First-principles data

r2SCAN+rVV10 run on hydroxylated m-HfO2(-111) with 2.3 terminal and 2.3 bridging OH groups per nm², band of the bend of OH bonded to two Hf (the lower in wavenumber of 2 such; 2 modes per cell) at the reacting site before the step O-H* + HfCl4 → O-HfCl3* + HCl, 1.3 nm² cell (remark: such values missed their lab check in r2SCAN+rVV10) finished: ω_harm (lowest mode of the band) = 925 cm⁻¹, highest harmonic frequency in the band = 946 cm⁻¹
r2SCAN+rVV10 run on otherwise H-covered Si(110), band of the bend of SiH bonded to Ge and two Si (mixed with the bend of SiH bonded to three Si; 2 modes per cell) at the reacting site after the step SiH2Cl2(g) → SiHCl2* + H* (at two bonded surface atoms (bare Ge and bare Ge)), 1.3 nm² cell (remark: the product may have lower forms) finished: ω_harm (lowest mode of the band) = 627 cm⁻¹, highest harmonic frequency in the band = 638 cm⁻¹
r2SCAN+rVV10 run on α-cristobalite SiO2(101) with a surface NH2 density of 4.9 nm⁻², band of the scissor of NH2 bonded to Si (7 modes per cell) at the reacting site before the step N-H* + HfCl4 → N-HfCl3* + HCl, 1.6 nm² cell (remark: such values missed their lab check in r2SCAN+rVV10; one of several forms of this termination) finished: ω_harm (lowest mode of the band) = 1561 cm⁻¹, highest harmonic frequency in the band = 1597 cm⁻¹
r2SCAN+rVV10 run on β-Si3N4(0001) (NH2: 6.0 nm⁻², NH: 6.0 nm⁻²), band of the rock of NH2 bonded to Si (5 modes per cell) at the reacting site before the step N-H* + Hf(NMe2)4 → N-Hf(NMe2)3* + HNMe2, 1.5 nm² cell (remark: such values missed their lab check in r2SCAN+rVV10) finished: ω_harm (lowest mode of the band) = 852 cm⁻¹, highest harmonic frequency in the band = 909 cm⁻¹, band position in the harmonic approximation with the electric vector perpendicular to the surface = 873 cm⁻¹, harmonic wavenumber for an electric field parallel to the surface = 868 cm⁻¹
r2SCAN+rVV10 run on AlN(10-10) with all Al on-top sites singly occupied by NH2 and all N on-top sites by H, band of the wag of NH2 bonded to Al (mixed with the torsion of NH2 bonded to Al; 5 modes per cell) at the reacting site before the step N-H* + MoO2Cl2 → N-MoO2Cl* + HCl, 0.9 nm² cell (remark: less sure, as it couples to atoms that were held) finished: ω_harm (lowest mode of the band) = 604 cm⁻¹, highest harmonic frequency in the band = 635 cm⁻¹
r2SCAN+rVV10 run on Cl-passivated Ge(111) surface with one Cl bonded to each top-layer Ge, band of the Ge-Cl stretch of Cl bonded to Ge (mixed with the motion of the slab's own bonds; 9 modes per cell), 1.2 nm² cell finished: ω_harm (lowest mode of the band) = 401 cm⁻¹, highest harmonic frequency in the band = 435 cm⁻¹
r2SCAN+rVV10 run on ZrO2(-111) (monoclinic, hydroxylated, 4.5 bridging OH/nm²), band of the bend of OH bonded to two Zr (the lower in wavenumber of 2 such; 2 modes per cell) at the reacting site after the step O-H* + HfCl4 → O-HfCl3* + HCl, 1.3 nm² cell (remark: such values missed their lab check in r2SCAN+rVV10; the product may have lower forms) finished: ω_harm (lowest mode of the band) = 700 cm⁻¹, highest harmonic frequency in the band = 728 cm⁻¹, band position in the harmonic approximation with the electric vector perpendicular to the surface = 725 cm⁻¹, harmonic wavenumber for an electric field parallel to the surface = 718 cm⁻¹
r2SCAN+rVV10 run on hydroxylated α-Al2O3(0001) surface with 15.3 bridging OH groups per nm², band of the Al-O stretch of OH bonded to two Al (the lower in wavenumber of 2 such; 2 modes per cell) at the reacting site after the step O-H* + MoOCl4 → O-MoOCl3* + HCl, 1.4 nm² cell (remark: such values missed their lab check in r2SCAN+rVV10; the product may have lower forms; less sure, as it couples to atoms that were held) finished: ω_harm (lowest mode of the band) = 669 cm⁻¹, highest harmonic frequency in the band = 677 cm⁻¹
r2SCAN+rVV10 run on GaN(0001), with three Cl for every four top Ga atoms, band of the Ga-Cl stretch of Cl bonded to Ga (mixed with the motion of the slab's own bonds; 3 modes per cell), 1.0 nm² cell (remark: the slab has an unscreened polarization field; less sure, as it couples to atoms that were held) finished: ω_harm (lowest mode of the band) = 390 cm⁻¹, highest harmonic frequency in the band = 412 cm⁻¹, band position in the harmonic approximation with the electric vector perpendicular to the surface = 412 cm⁻¹, harmonic wavenumber for an electric field parallel to the surface = 390 cm⁻¹